DFT results

| Crystal | System | Functional | Remark | Dissociation energy at 0 K [eV] |
|---|---|---|---|---|
| fragmentation of gas-phase HfCl4(NH3)⁺ to NH3⁺ and neutral HfCl4 | - | ωB97M-V//ωB97X-D3(BJ) | not checked against measurements | 1.06 |
| gas-phase dissociation Ru(acac)(cod)⁻ → Ru(acac)⁻ + cod | acac: acetylacetonato, cod: 1,5-cyclooctadiene | ωB97M-V//ωB97X-D3(BJ) | not checked against measurements | 4.22 |
| the gas-phase dissociation PH(iPr)⁻ → P(iPr)⁻ + H | - | ωB97M-V//ωB97X-D3(BJ) | not checked against measurements | 3.50 |
| bond cleavage in isolated IrH(PF3)3⁻ giving IrH(PF3)2 + PF3⁻ | - | ωB97M-V//ωB97X-D3(BJ) | not checked against measurements | 4.66 |
| gas-phase dissociation SiBr(NMe2)2⁺ → Si(NMe2)2⁺ + Br | - | ωB97M-V//ωB97X-D3(BJ) | not checked against measurements | 3.92 |
| gas-phase dissociation C5F12⁻ (much stretched) → n-C4F9 + CF3⁻ | parent molecule: perfluoropentane | ωB97M-V//ωB97X-D3(BJ) | not checked against measurements | 2.27 |
| gas-phase reaction AlH(SH)⁻ → Al(SH)⁻ + H | - | ωB97M-V//ωB97X-D3(BJ) | not checked against measurements | 3.05 |
| the gas-phase dissociation CuCl(NH2)⁻ → Cu(NH2)⁻ + Cl | - | ωB97M-V//ωB97X-D3(BJ) | not checked against measurements; the double hybrid and the other functionals disagree | 5.57 |
| gas-phase reaction TaCl4Br⁻ → TaCl4⁻ + Br | - | ωB97M-V//ωB97X-D3(BJ) | not checked against measurements; far from the other functionals; a ground state's spin is unsure | 3.60 |
| gas-phase dissociation ZnEt(NMe2)⁺ → Zn(NMe2)⁺ + C2H5 | - | ωB97M-V//ωB97X-D3(BJ) | not checked against measurements; a structure keeps a stray imaginary mode | 2.98 |
| gas-phase dissociation Cu(acac)(NCMe)⁺ → Cu(acac)⁺ + MeCN | NCMe: acetonitrile, acac: acetylacetonato | ωB97M-V//ωB97X-D3(BJ) | not checked against measurements; the double hybrid and the other functionals disagree | 2.31 |
| dissociation of CrO2F⁻ into CrOF and O⁻ in the gas phase | - | ωB97M-V//ωB97X-D3(BJ) | not checked against measurements; unsure, as CCSD(T) disagrees; the double hybrid and the other functionals disagree | 6.06 |
| gas-phase dissociation SbH2(NEtMe)⁻ → SbH(NEtMe)⁻ + H | - | ωB97M-V//ωB97X-D3(BJ) | not checked against measurements; the ion is at best metastable | 1.22 |
| dissociation of SiF2Br2⁻ into SiFBr2 and F⁻ in the gas phase | - | ωB97M-V//ωB97X-D3(BJ) | not checked against measurements | 4.18 |
| dissociation of HfClBr⁻ into HfCl and Br⁻ in the gas phase | - | ωB97M-V//ωB97X-D3(BJ) | not checked against measurements | 2.56 |
| gas-phase dissociation InMe2(SMe)⁺ → InMe(SMe) + CH3⁺ | - | ωB97M-V//ωB97X-D3(BJ) | not checked against measurements | 4.41 |
| gas-phase dissociation IrCp(CO)(PF3)⁺ → Ir(CO)(PF3) + Cp⁺ | - | ωB97M-V//ωB97X-D3(BJ) | not checked against measurements | 5.21 |
| the gas-phase dissociation SiF2(OH)⁻ → SiF2⁻ + OH | - | ωB97M-V//ωB97X-D3(BJ) | not checked against measurements | 5.16 |
| the gas-phase dissociation FeMe⁺ → Fe + CH3⁺ | - | ωB97M-V//ωB97X-D3(BJ) | not checked against measurements | 4.43 |
| the gas-phase dissociation InH3(py)⁺ (in loosely held pieces) → InH2(py)⁺ + H | py: pyridine | ωB97M-V//ωB97X-D3(BJ) | not checked against measurements | 0.91 |
| the gas-phase dissociation HNiPr2⁺ → (CH3)2CHNHC(CH3)2 + H⁺ | parent molecule: diisopropylamine | ωB97M-V//ωB97X-D3(BJ) | not checked against measurements | 9.48 |
| the gas-phase dissociation AlH2(SH)⁻ → AlH(SH)⁻ + H | - | ωB97M-V//ωB97X-D3(BJ) | not checked against measurements | 2.35 |
| the gas-phase dissociation CF2I2⁻ → CF2I + I⁻ | - | ωB97M-V//ωB97X-D3(BJ) | not checked against measurements | 0.72 |
| gas-phase dissociation MgCp(NHMe)⁺ → MgCp + NHMe⁺ (rearranged) | - | ωB97M-V//ωB97X-D3(BJ) | not checked against measurements | 1.85 |